First-principles data

## Rh in Fm-3m, H trapped at a vacancy
PBEsol on rescaled r2SCAN geometries results
remark: not checked against measurements
log10 of the vacancies per host atom needed to trap half of the H (100 °C): -6.8
log10 of the vacancies per host atom needed to trap half of the H (400 °C): -4.0
log10 of the vacancies per host atom needed to trap half of the H (800 °C): -2.7

## NV in P$\bar{6}$m2, hexagonal, hydrogen trapped by the nitrogen vacancy
r2SCAN meta-GGA results
remark: not checked against measurements
log10 of the vacancies per host atom needed to trap half of the H (100 °C): -15.0
log10 of the vacancies per host atom needed to trap half of the H (400 °C): -8.5
log10 of the vacancies per host atom needed to trap half of the H (800 °C): -5.6

## Ru in P6$_{3}$/mmc, hexagonal, H at a vacancy trap site
RPBE on rescaled r2SCAN geometries results
remark: not checked against measurements
log10 of the vacancies per host atom needed to trap half of the H (100 °C): -6.4
log10 of the vacancies per host atom needed to trap half of the H (400 °C): -3.7
log10 of the vacancies per host atom needed to trap half of the H (800 °C): -2.5

## AlOs in Pm$\bar{3}$m, cubic, hydrogen trapped by the aluminum vacancy
r2SCAN+rVV10 on rescaled r2SCAN geometries results
remark: not checked against measurements; the lone vacancy reconstructs, with one Os atom moved from its own site to a site of Al
log10 of the vacancies per host atom needed to trap half of the H (100 °C): -12.4
log10 of the vacancies per host atom needed to trap half of the H (400 °C): -6.8
log10 of the vacancies per host atom needed to trap half of the H (800 °C): -4.3

## B$_{2}$Zr in P6/mmm, hexagonal, hydrogen trapped by the zirconium vacancy
PBEsol on rescaled r2SCAN geometries results
remark: not checked against measurements
log10 of the vacancies per host atom needed to trap half of the H (100 °C): -17.9
log10 of the vacancies per host atom needed to trap half of the H (400 °C): -10.4
log10 of the vacancies per host atom needed to trap half of the H (800 °C): -6.9

## CHf in Fm$\bar{3}$m, cubic, hydrogen trapped by the carbon vacancy
PBEsol on rescaled r2SCAN geometries results
remark: not checked against measurements
log10 of the vacancies per host atom needed to trap half of the H (100 °C): -24.3
log10 of the vacancies per host atom needed to trap half of the H (400 °C): -13.4
log10 of the vacancies per host atom needed to trap half of the H (800 °C): -8.4

## AlNi in Pm$\bar{3}$m, cubic, hydrogen trapped by the aluminum vacancy
r2SCAN meta-GGA results
remark: not checked against measurements; the lone vacancy reconstructs, with one Ni atom moved from its own site to a site of Al
log10 of the vacancies per host atom needed to trap half of the H (100 °C): -9.6
log10 of the vacancies per host atom needed to trap half of the H (400 °C): -5.4
log10 of the vacancies per host atom needed to trap half of the H (800 °C): -3.4

## Ta in Im$\bar{3}$m, cubic, H at a vacancy trap site
r2SCAN meta-GGA results
remark: not checked against measurements
log10 of the vacancies per host atom needed to trap half of the H (100 °C): -5.3
log10 of the vacancies per host atom needed to trap half of the H (400 °C): -3.1
log10 of the vacancies per host atom needed to trap half of the H (800 °C): -2.2

## Si$_{2}$Ti in Fddd, orthorhombic, hydrogen trapped by the titanium vacancy
r2SCAN+rVV10 on rescaled r2SCAN geometries results
remark: not checked against measurements
log10 of the vacancies per host atom needed to trap half of the H (100 °C): -4.4
log10 of the vacancies per host atom needed to trap half of the H (400 °C): -2.7
log10 of the vacancies per host atom needed to trap half of the H (800 °C): -1.9

## IrO2 in P42/mnm, H trapped at a vacancy of Ir
r2SCAN meta-GGA results
remark: not checked against measurements
log10 of the vacancies per host atom needed to trap half of the H (100 °C): -26.4
log10 of the vacancies per host atom needed to trap half of the H (400 °C): -15.0
log10 of the vacancies per host atom needed to trap half of the H (800 °C): -9.7

## AlTi in P4/mmm, tetragonal, hydrogen trapped by the aluminum vacancy
r2SCAN+rVV10 on rescaled r2SCAN geometries results
remark: not checked against measurements; run without spin, though r2SCAN would give the crystal moments
log10 of the vacancies per host atom needed to trap half of the H (100 °C): -9.7
log10 of the vacancies per host atom needed to trap half of the H (400 °C): -5.6
log10 of the vacancies per host atom needed to trap half of the H (800 °C): -3.7

## W2C in P-31m, H trapped at a vacancy of W
PBEsol on rescaled r2SCAN geometries results
remark: not checked against measurements
log10 of the vacancies per host atom needed to trap half of the H (100 °C): -7.4
log10 of the vacancies per host atom needed to trap half of the H (400 °C): -4.0
log10 of the vacancies per host atom needed to trap half of the H (800 °C): -2.4